First-principles data

formula  space group  system  theory  remark  result
cubic Al$_{2}$Sc  #227  freestanding (100) thin film (t = 1.83 nm), 19 atomic layers, both faces Al-terminated, 300 K, current along the more conductive in-plane <110> axis  PBEsol on rescaled r²SCAN geometries  not checked against measurements  width-normalized ballistic conductance at ΔE$_{F}$ = -0.2 eV 9.65 G₀/nm; width-normalized ballistic conductance at ΔE$_{F}$ = -0.1 eV 9.27 G₀/nm; width-normalized ballistic conductance at ΔE$_{F}$ = +0.1 eV 8.15 G₀/nm; width-normalized ballistic conductance at ΔE$_{F}$ = +0.2 eV 8.05 G₀/nm
missing O atom near the interface of amorphous La$_{2}$O$_{3}$ with amorphous HfO$_{2}$  -  0.5 Å into the amorphous La2O3 from interface 1, at a site bonded to 1 Hf + 3 La  TASK  one site in one model; the glass itself may hold the carrier; the same calculation in HSE06 missed its lab check  Fermi level above the amorphous La$_{2}$O$_{3}$ VBM at which charge states -1 and -2 have equal formation energy 4.22 eV
rearranged amorphous InGaZnO$_{4}$ with OH, then modified by replacing OH with Br (6.9 per nm²)  -  recoil ejection of ZnBr from the surface, kick along the outward normal to the group ZnBr as a whole with ligands that it shared with its neighbours, which has 2 Zn-O, 1 Zn-Br, 1 Br-In and 1 Br-Zn bonds to the surface and whose Zn lies 1.66 Å below the highest atom, 1.16 nm² cell at 0 K, one trajectory after a recoil of 4.775 eV, the departing fragment being the kicked atoms with any ligands that hung on them, less any that have broken away  r²SCAN molecular dynamics  may be off, as the trajectory didn't conserve energy well; a learned potential made the glass  force pulling the departing fragment back at t = 218.04 fs 0.95 eV/Å; force pulling the departing fragment back at t = 269.03 fs 0.32 eV/Å; force pulling the departing fragment back at t = 326.03 fs -1.68 eV/Å; force pulling the departing fragment back at t = 371.03 fs 1.52 eV/Å; force pulling the departing fragment back at t = 449.03 fs -0.79 eV/Å; force pulling the departing fragment back at t = 524.03 fs -0.83 eV/Å
rock salt magnesium oxide  -  Tc substitutional on Mg, charge +3, spin 1, about D4h symmetry, nucleus: Mg with 6 O at 2.03 to 2.18 Å, 3.06 Å from the atom with the most spin, mean of 8 alike  DD-PBE0 on HSE06 geometries  -  ²⁵Mg quadrupolar coupling constant C$_{Q}$ -2.87 MHz; spin density integrated over the atom's Voronoi cell 0.002 electrons
addition reaction VOCl$_{3}$ + BCl$_{3}$ → V(BCl$_{2}$O)Cl$_{4}$ in the gas phase  -  -  PBE0-D3(BJ)//ωB97X-D3(BJ)  not checked against measurements  relative enthalpy ΔH of the singlet TS in step 2 of 2 at 298 K (separated reactants as zero) 44.4 kJ/mol
CoH(PF3)4 adsorbed on Si-terminated CoSi2(111) precovered with 4.0 CH3 per nm²  -  1.49 nm² cell  rev-vdW-DF2  -  q$_{ads}$ (Bader) -0.16 e; ΔWF on adsorption 0.09 eV; highest adsorbate normal-mode frequency (harmonic approximation) 1875 cm⁻¹
monoclinic hafnium oxide  #14  Br substitutional on O, charge +2, spin 1/2, on the O site with 3 Hf at a mean 2.08 Å, about C1 symmetry, nucleus: O with 3 Hf at 2.09 to 2.16 Å, 4.42 Å from the atom with the most spin  r²SCAN on HSE06 geometries  this charge is never the stable one; in a test radical the isotropic part was over 25% off the all-electron value  ¹⁷O isotropic hyperfine coupling constant -6.73 MHz; ¹⁷O anisotropic HFCC A$_{aniso}$ (A∥ = A$_{iso}$ + 2A_aniso) -6.14 MHz
glassy ZrSiO$_{4}$  -  one Ar atom, at one cell's lowest site, centred 2.42 Å from the nearest atom of the undisturbed glass, closest contact Ar to O 2.74 Å  rev-vdW-DF2 on r²SCAN+rVV10 geometries  not checked against measurements; a learned potential made the glass  binding energy of the dissolved species in the host (free gas as zero, negative if bound) 0.40 eV
α-cristobalite SiO$_{2}$(101) surface with 4.9 single silanol groups/nm²  -  reaction O-GeH3* + H2O → O-GeH2(OH)* + H2 (co-reactant's ligand exchange; following O-H* + Ge2H6 → O-GeH3* + GeH4; the grafted Ge is bonded to one O of the surface; GeH3 = germyl), 1.63 nm² cell  HSE06-D3(BJ)//r²SCAN+rVV10 with a CCSD(T) cluster correction  not checked against measurements  adsorption energy prior to reaction (negative values indicate binding) -0.68 eV; energy of reaction ΔE$_{r}$ (reactants and products both separated) -0.54 eV; ΔE$_{rxn}$ from separated reactants to products still adsorbed on the surface -0.64 eV; gaseous product desorption energy 0.10 eV
Si(111) surface covered with adsorbed hydrogen  -  reaction GeCl2(g) + H* → GeHCl2* (insertion in a surface bond) at a surface Si atom, 1.15 nm² cell  rev-vdW-DF2//r²SCAN+rVV10  not checked against measurements  activation barrier relative to the adsorbed state 1.16 eV; transition-state energy relative to the separated reactants 0.76 eV; backward reaction barrier 1.43 eV; energetic span δE, max(E$_{j}$ − E$_{i}$) with state j after state i 1.16 eV
Ga-Zn-O in the amorphous phase (Ga:Zn at. ratio 2:1)  -  mean spectrum of 8 random O atoms, defect-free, quenched sample 2, 1 eV broadening, energy scale calibrated to ZnO's measured peak  r²SCAN with a full core hole  not checked against measurements; a learned potential made the glass  O K-edge XANES peak cross-section (only peak) 1.10 Mb
β-gallium oxide  -  pair made of a Cl substitutional on O and a Ca substitutional on Ga, charge +1, spin 1/2, on the O site with 3 Ga at a mean 1.91 Å and the Ga site with 6 O at a mean 2.00 Å, about C1 symmetry, nucleus: Cl with 2 Ga at 2.24 to 2.41 Å and 1 Ca at 2.55 Å, part of the defect, 3.39 Å from the atom with the most spin  PBEsol on HSE06 geometries  -  ³⁵Cl nuclear quadrupole coupling constant e²qQ/h -20.5 MHz; spin density integrated over the atom's Voronoi cell 0.003 electrons